PBE+D3 run on trigonal ZnMg2O3 (space group P-3m1, trigonal) (remark: doubtful) finished: lowest zone-center optical phonon frequency (negative if imaginary) = 133.9 cm-1